First-principles data

Crystal, Symmetry, Case, Method, Result
La6NiTe5, C2/m, -, r2SCAN+rVV10, volume 32.7 Å^3/atom
orthorhombic Au7Ca2, #63, -, r²SCAN, zz component of the Ca electric-field-gradient tensor in its principal axis system 1.17 ×10²¹ V/m²; asymmetry parameter of the electric field gradient at Ca 0.60; Ca quadrupolar coupling constant C_Q (absolute value) 1.15 MHz; highest pure quadrupole resonance frequency of calcium 0.237 MHz
triclinic VNa4O4, #2, -, r2SCAN+U, net magnetization 0.00 μB per atom
monoclinic InAu2Pd8, #12, -, r²SCAN, L* value 83; CIE a* 1; color parameter b* 4; C* value in CIELAB color space 4
rhombohedral Sn2Ru3Ta2, #160, 99Ru Mössbauer spectrum, r²SCAN, ⟨δ⟩ relative to Ru metal -0.33 mm/s
monoclinic Sn3Pt2Sr2, #12, -, r²SCAN, E_form -0.75 eV/atom
tetragonal PdYSb2, #129, -, r²SCAN, "ħω_p (intraband, unscreened) 4.63 eV; minimum unscreened plasma energy over polarizations 2.91 eV; energy of the lowest plasmon mode 14.90 eV; −Re(ε)/Im(ε) at a wavelength of 633 nm 0.52; solar-weighted absorptance of an optically thick sample 37 %; daylight transmission at 10 nm thickness 40 %"
hexagonal U3Cu2Se7, #173, -, r²SCAN, occupation n_3d per Cu atom 9.7; band center ε_3d − E_VBM of occupied Cu states -2.50 eV; occupation n_6d per U atom 2.3; occupation n_5f per U atom 2.9; band center ε_5f − E_VBM of occupied U states -0.85 eV; occupation n_4p per Se atom 4.4
Ba2Mo3As3, P-6m2, -, r²SCAN, C_abs/V of a small sphere in water (400–700 nm) 8.4 μm²/μm³; C_abs/V of a small sphere in water (700–1350 nm) 2.4 μm²/μm³
tetragonal FeLiAs, #129, -, r²SCAN, ε_1 at 633 nm 7.1; imaginary relative permittivity (2nk) at 633 nm 17
ZnPu2F8, C2/m, -, r²SCAN, volume 14.6 Å^3/atom
hexagonal CoBa3N3, #176, -, r²SCAN, Co quadrupolar coupling constant C_Q (absolute value) 71.1 MHz; highest pure quadrupole resonance frequency of cobalt 15.2 MHz; zz component of the N electric-field-gradient tensor in its principal axis system -1.26 ×10²¹ V/m²; asymmetry parameter of the electric field gradient at N 0.73; N quadrupolar coupling constant C_Q (absolute value) 0.620 MHz; highest pure quadrupole resonance frequency of nitrogen 0.578 MHz
orthorhombic CoBiO3, #62, -, r2SCAN+U shifted to the HSE06 gap, computed absorption edge offset above E_g 0.03 eV; direct absorption onset at α = 10 μm⁻¹ 2.31 eV; 589 nm absorption coefficient due to k-conserving transitions 2.6 per μm; maximum theoretical PV efficiency for a 0.5-micrometer-thick absorber (direct absorption only) 21.2 %
tetragonal Cu2Bi2CaO4Se2, #139, -, r2SCAN+rVV10, density of states at the Fermi level 0.46 per eV per atom
monoclinic Zr2YCa3As6, #12, -, r²SCAN, single-crystal elastic constant C44 54.2 GPa; single-crystal elastic constant C55 53.7 GPa; single-crystal elastic constant C66 44.3 GPa; single-crystal elastic constant C15 -19.2 GPa; single-crystal elastic constant C25 19.7 GPa; single-crystal elastic constant C35 0.1 GPa
tetragonal PtNi2Si2, #127, -, r²SCAN, Fermi-level density of states g(E_F) in the presence of SOC 0.13 per eV per atom; cohesive energy with SOC 5.20 eV/atom
orthorhombic Pd2ErSi, #62, -, r²SCAN, G 54.8 GPa; Young's modulus 146 GPa; negative ratio of transverse to axial strain 0.33; calculated density 9.88 g/cm³; bulk modulus (K) 141 GPa; universal anisotropy factor A_U 0.17
tetragonal InNi2Pr2, #127, -, r²SCAN, occupation n_5d per Pr atom 2.4; centroid of the occupied Pr 5d PDOS (E_F = 0) -2.10 eV; occupation n_3d per Ni atom 8.9; centroid of the occupied Ni 3d PDOS (E_F = 0) -1.65 eV; occupation n_5s per In atom 1.2; centroid of the occupied In 5s PDOS (E_F = 0) -5.71 eV
monoclinic BaSO4, #14, -, r²SCAN, electron effective mass 0.50 m_e
Sc3ZnC2, P63/mmc, -, r²SCAN, Sc 3d contribution to N(E_F) in states per eV per Sc atom 0.62; Zn 3d contribution to N(E_F) in states per eV per Zn atom 0.006; C 2p contribution to N(E_F) in states per eV per C atom 0.14
Sc2HfZrP4, P2/m, -, r²SCAN, imaginary part of the interband dielectric function at 3 eV 11; imaginary part of the interband dielectric function at 5 eV 9.8
YIrIn4, Cmcm, -, r²SCAN, spectral reflectance R(λ) at 450 nm 58 %; spectral reflectance R(λ) at 550 nm 58 %; spectral reflectance R(λ) at 633 nm 58 %; spectral reflectance R(λ) at 650 nm 58 %
trigonal MgYLiCl6, #163, -, r²SCAN, E_above_hull 20 meV per atom; cohesive energy of the solid 4.02 eV/atom; calculated density 2.58 g/cm³
triclinic Se2S, #1, -, HSE, computed E_gap 2.04 eV
rhombohedral InBiTl2Cl6, #146, -, r2SCAN+rVV10, In quadrupolar coupling constant C_Q (absolute value) 20.7 MHz; highest pure quadrupole resonance frequency of indium 3.45 MHz
Eu2(SO4)3, R-3c, -, r2SCAN shifted to the HSE06 gap, static refractive index n(0) 1.57; electronic dielectric constant 2.48; n at 589 nm 1.63; long-wavelength birefringence 0.028; optical birefringence at 589 nm 0.049; ν_d 8.7
monoclinic NiLuRbS3, #11, -, r2SCAN+rVV10 shifted to the HSE06 gap, static refractive index n(0) 2.49; electronic dielectric constant 6.18; n at 589 nm 4.10; long-wavelength birefringence 0.780; optical birefringence at 589 nm 3.872; direct absorption onset at α = 1 μm⁻¹ 1.85 eV
triclinic NH4AgMoSe4, #1, -, r2SCAN+rVV10, zz component of the N electric-field-gradient tensor in its principal axis system 0.44 ×10²¹ V/m²; asymmetry parameter of the electric field gradient at N 0.97; N quadrupolar coupling constant C_Q (absolute value) 0.219 MHz; highest pure quadrupole resonance frequency of nitrogen 0.217 MHz
monoclinic TlTh2P3O12, #15, -, r²SCAN, occupation n_5f per Th atom 0.5; band center ε_5f − E_VBM of occupied Th states -2.66 eV; occupation n_3p per P atom 1.0; band center ε_3p − E_VBM of occupied P states -5.15 eV; occupation n_2p per O atom 4.9; band center ε_2p − E_VBM of occupied O states -2.81 eV
tetragonal Sn2Ni2Ba, #129, -, r²SCAN, average QTAIM atomic volume of Ba 25.2 Å³; average QTAIM atomic volume of Ni 17.9 Å³; average QTAIM atomic volume of Sn 25.0 Å³
tetragonal BiSn3Zn4Ba2, #115, -, r²SCAN, Fermi-level density of states g(E_F) in the presence of SOC 0.19 per eV per atom
orthorhombic CdNaSb, #62, -, r2SCAN+rVV10, average Bader charge of Na 0.84 e; average Bader charge of Cd 0.23 e; average Bader charge of Sb -1.07 e